Simulation summary

wurtzite AlN in P63mc, B on Al's site next to a vacancy of Al, charge -1, spin 1, about C1 symmetry, nucleus: N with 3 Al at 1.87 Å, 3.49 Å from the atom with the most spin by DFT-HSE06 => local p-channel spin population (PAW-sphere projection) 0.487 electrons
m-ZrO2, Nb on the Zr site complexed with a F interstitial, charge +1, spin 1/2, about C1 symmetry, nucleus: O with 1 F at 2.11 Å, 3 Zr at 2.20 to 2.25 Å and 1 O at 2.25 Å, with the most spin by DFT-HSE06 (remark: a lower, rearranged state exists) => local p-channel spin population (PAW-sphere projection) 0.627 electrons
monoclinic HfO2, Te on the O site, charge +1, spin 1/2, on the O site with 3 Hf at a mean 2.08 Å, about C1 symmetry, nucleus: O with 3 Hf at 2.05 to 2.16 Å, 3.18 Å from the atom with the most spin by DFT-HSE06 (remark: this charge is never the stable one) => local p-channel spin population (PAW-sphere projection) 0.016 electrons
alpha-Al2O3, C on the Al site complexed with Y on the Al site, charge 0, spin 1/2, about C1 symmetry, nucleus: O with 1 C at 1.38 Å and 3 Al at 1.95 to 2.18 Å, 1.38 Å from the atom with the most spin by DFT-HSE06 => local p-channel spin population (PAW-sphere projection) 0.041 electrons
h-BN, B vacancy, at the measured lattice, charge 0, spin 1/2, about C2v symmetry, nucleus: N with 2 B at 1.40 to 1.41 Å, with the most spin, mean of 2 alike by DFT-HSE06 (remark: may be spin-contaminated) => local p-channel spin population (PAW-sphere projection) 0.548 electrons
HfSiO4 in I41/amd, Co on Hf's site, charge -3, spin 1, about C2v symmetry, nucleus: O with 1 Si at 1.59 Å, 1 Hf at 2.11 Å and 1 Co at 2.27 Å, 2.27 Å from the atom with the most spin, mean of 2 alike by DFT-HSE06 => local p-channel spin population (PAW-sphere projection) 0.005 electrons
InGaZnO4 in P2/m, Li on Zn's site next to Zn on Ga's site, Ga and Zn ordered in rows, charge +1, spin 3/2, about C1 symmetry, nucleus: O with 1 Ga at 1.91 Å, 1 Li at 1.97 Å and 1 Zn at 2.03 Å, with the most spin by DFT-HSE06 => local p-channel spin population (PAW-sphere projection) 0.674 electrons
rutile GeO2, Al on the Ge site complexed with N on the O site, charge +1, spin 1/2, about C1 symmetry, nucleus: N with 1 O at 1.42 Å, 1 Al at 1.89 Å and 1 Ge at 1.94 Å, part of the defect and with the most spin by DFT-HSE06 (remark: this charge is never the stable one) => local p-channel spin population (PAW-sphere projection) 0.551 electrons
β-Ga2O3, Fe on the Ga site complexed with Zn on the Ga site, charge -1, spin 5/2, on the Ga site with 4 O at a mean 1.84 Å and the Ga site with 6 O at a mean 2.00 Å, about C1 symmetry, nucleus: O with 3 Ga at 1.86 to 2.08 Å and 1 Fe at 2.07 Å, 2.07 Å from the atom with the most spin by DFT-HSE06 => local p-channel spin population (PAW-sphere projection) 0.064 electrons
A-type La2O3, Fe on the La site, charge 0, spin 5/2, about C3v symmetry, nucleus: O with 1 Fe at 1.93 Å and 3 La at 2.37 Å, 1.93 Å from the atom with the most spin by DFT-HSE06 => local p-channel spin population (PAW-sphere projection) 0.155 electrons
alpha-quartz SiO2 in P3221, Hf on Si's site next to Hf on Si's site, charge -1, spin 1/2, about C1 symmetry, nucleus: O with 1 Si at 1.59 Å and 1 Hf at 1.95 Å, 1.95 Å from the atom with the most spin by DFT-HSE06 => local p-channel spin population (PAW-sphere projection) 0.006 electrons
hafnium zirconium oxide HfZrO4 in Pc, #7, Sc on the Hf site complexed with Y on the Hf site, polar orthorhombic phase, Hf and Zr in alternate (001) planes, charge -1, spin 1/2, about C1 symmetry, nucleus: O with 2 Zr at 2.05 to 2.17 Å and 1 Hf at 2.16 Å, 2.82 Å from the atom with the most spin by DFT-HSE06 (remark: this charge is never the stable one) => local p-channel spin population (PAW-sphere projection) 0.012 electrons